Simulation summary

Crystal; Space group; System; Functional; Result
ScZrRuIr; F-43m, cubic; (110) surface, film thickness 4.5 Å; HSE06; electron work function 4.0 eV
KScO2; P63/mmc, hexagonal; nitrogen replacing oxygen, 1 out of 16; SCAN+rVV10; "total spin magnetic moment of the cell 1.002 μ_B; maximum atom-resolved spin moment 0.541 μ_B"